- spinel In₂CdO₄ [Fd3̄m, No. 227], -0.5% uniaxial strain along [001]: PBE0 theoretical minimum direct band gap 3.327 eV, E_strained − E_unstrained 0.101 meV/atom, axial stress under uniaxial loading (tensile positive) -0.473 GPa
- AlInSc₂N₄ [Cmmm, No. 65], -1% biaxial strain in the (100) plane: HSE06 hybrid DFT theoretical minimum direct band gap 2.002 eV
- NaInSe2 [C2]: DD-r2SCANH theoretical minimum direct band gap 2.277 eV
- BeSrSbH [P3m1, No. 156], on the lattice of CaBeSbH: HSE06 hybrid DFT theoretical minimum direct band gap 2.711 eV
- anatase TiO₂: HSE06 hybrid DFT theoretical minimum direct band gap 3.965 eV; vs observed: smallest direct gap = 3.5 eV (anatase)
- Sc₂Sr₂O₅ [C2/m, No. 12], at 10 GPa: mTASK theoretical minimum direct band gap 5.253 eV
- V₅NbHf₂S₁₂ [P1, No. 1], +1.2% biaxial strain in the (001) plane: DFT-LDA theoretical minimum direct band gap 0.417 eV
- TaScO₄ [C2/m, No. 12]: HSE06 hybrid DFT theoretical minimum direct band gap 5.875 eV